DFT results

Our DFT code (LDA) predicts that solute Ta in host Cu (T = 250 °C, +0.5 GPa applied) (remark: positive pressure is hydrostatic tension) has a solute–vacancy binding energy of 0.150 eV, a solute–vacancy exchange migration energy Em of 0.644 eV, a solute relaxation volume of 8.17 Å3 and a log₁₀ D_solute (cm²/s) of -21.04.
Our DFT code (LDA) gives Pb in Ag at 250 °C and −0.5 GPa (remark: positive pressure is hydrostatic tension) a solute–vacancy binding energy of 0.439 eV, a solute–vacancy exchange migration energy Em of 0.383 eV, a jump-rate prefactor of 1.74 THz and a log₁₀ D_solute (cm²/s) of -17.30.
DFT-PBEsol predicts that Sb in Cu at 250 °C and −1.5 GPa (remark: positive pressure is hydrostatic tension) has a solute–vacancy binding energy of 0.483 eV and a solute relaxation volume of 10.9 Å3.
DFT-PBEsol predicts that Sb dissolved in Ag at 240 °C has a solute–vacancy binding energy of 0.222 eV, a solute–vacancy exchange migration energy Em of 0.509 eV and a solute relaxation volume of 6.74 Å3.
Our DFT code (LDA) predicts that solute Sn in host Cu (T = 250 °C, −1.5 GPa applied) (remark: positive pressure is hydrostatic tension) has a solute–vacancy binding energy of 0.465 eV, a jump-rate prefactor of 3.41 THz, a Q (impurity diffusion) of 1.86 eV and a log₁₀ D_solute (cm²/s) of -19.96.
Our DFT code (LDA) predicts that solute Sn in host Ag (T = 220 °C, −0.8 GPa applied) (remark: positive pressure is hydrostatic tension) has a solute–vacancy binding energy of 0.352 eV, a solute–vacancy exchange migration energy Em of 0.536 eV, a solute relaxation volume of 5.85 Å3 and a log₁₀ D_solute (cm²/s) of -19.52.
VASP (PBE) gives Pb dissolved in Rh at 250 °C a solute–vacancy binding energy of 0.459 eV, a solute relaxation volume of 8.44 Å3, a jump-rate prefactor of 2.09 THz and a log₁₀ D_solute (cm²/s) of -28.48.
Our DFT code (LDA) gives solute Tl in host Cu (T = 330 °C, −1.5 GPa applied) (remark: positive pressure is hydrostatic tension) a solute–vacancy binding energy of 0.492 eV, a solute relaxation volume of 11.8 Å3, a Q (impurity diffusion) of 1.80 eV and a log₁₀ D_solute (cm²/s) of -17.12.
VASP (PBE) gives solute Hf in host Rh (T = 600 °C, −0.8 GPa applied) (remark: positive pressure is hydrostatic tension) a solute–vacancy binding energy of 0.0671 eV, a solute–vacancy exchange migration energy Em of 0.960 eV, a solute relaxation volume of 5.49 Å3 and a log₁₀ D_solute (cm²/s) of -19.54.
VASP (PBE) predicts that solute Nb in host Cu (T = 500 °C, +0.9 GPa applied) (remark: positive pressure is hydrostatic tension) has a solute–vacancy binding energy of 0.103 eV, a solute relaxation volume of 9.27 Å3, a jump-rate prefactor of 5.13 THz and a log₁₀ D_solute (cm²/s) of -12.71.
Our DFT code (LDA) gives solute Mo in host Cu (T = 380 °C, −0.8 GPa applied) (remark: positive pressure is hydrostatic tension) a solute–vacancy binding energy of 0.0289 eV, a solute–vacancy exchange migration energy Em of 0.854 eV, a solute relaxation volume of 5.84 Å3 and a log₁₀ D_solute (cm²/s) of -19.37.
DFT-PBEsol predicts that solute Tl in host Ag (T = 395 °C, −1.3 GPa applied) (remark: positive pressure is hydrostatic tension) has a solute–vacancy binding energy of 0.174 eV and a solute–vacancy exchange migration energy Em of 0.371 eV.